{"compound": "Ta2W2CN3", "space_group": "Imm2", "system": "(100) surface, 4.4 Å film", "method": "r2SCAN", "work function Φ [eV]": 4.3}
{"compound": "InGaN2", "space_group": "R-3m", "system": "(11-20) surface, 4.7 Å film", "method": "PBEsol", "remark": "doubtful", "work function Φ [eV]": 4.7}
{"compound": "2H-LiNbS2", "system": "(10-10) facet, 11.5-Å-thick slab", "method": "PBEsol", "work function Φ [eV]": 4.6}
{"compound": "Ta5WC6", "space_group": "Cmmm", "system": "(010) surface, 6.7 Å film", "method": "PBE", "work function Φ [eV]": 3.5}
{"compound": "HfSnS2Se2", "space_group": "Pm", "system": "2D sheet, 3-layer", "method": "LAK", "remark": "doubtful", "work function Φ [eV]": 6.0}
{"compound": "Cu4Al3", "space_group": "R-3m", "system": "(11-20) surface, 4.0 Å film", "method": "PBEsol", "work function Φ [eV]": 4.5}
{"compound": "Zr4CN3", "space_group": "C2/m", "system": "(010) surface, 6.5 Å film", "method": "r2SCAN", "work function Φ [eV]": 3.0}
{"compound": "NbO2", "system": "sheet", "method": "PBEsol", "work function Φ [eV]": 7.1}
{"compound": "WCr2Si6", "space_group": "C222", "system": "(001) surface, 6.4 Å film", "method": "PBE", "remark": "doubtful", "work function Φ [eV]": 4.4}
{"compound": "PbBi", "system": "slab cut parallel to the (001) plane, thickness of about 13 Å, with substitution of the outermost Pb by Ge", "method": "PBEsol", "work function Φ [eV]": 4.4}
{"compound": "CoNiAl2", "space_group": "P21", "system": "(001) surface, 13.7 Å film", "method": "PBE", "work function Φ [eV]": 4.5}
{"compound": "PtCrSb2", "space_group": "P-3m1", "system": "(10-10) facet, 10.7-Å-thick slab", "method": "PBEsol", "work function Φ [eV]": 4.7}
{"compound": "VS2", "space_group": "P-3m1", "system": "sheet, 3 layers", "method": "LDA", "work function Φ [eV]": 5.8}
{"compound": "MoB", "space_group": "I4_1/amd", "system": "(110) facet, 4.4-Å-thick slab", "method": "PBEsol", "work function Φ [eV]": 4.8}
{"compound": "W5Mo2", "space_group": "C2/m", "system": "(110) facet, 12.9-Å-thick slab", "method": "vdW-DF-C09", "work function Φ [eV]": 4.2}
{"compound": "HfSi", "system": "(100) film, about 14 Å thick, with Pd for the outermost Hf", "method": "r2SCAN", "work function Φ [eV]": 4.8}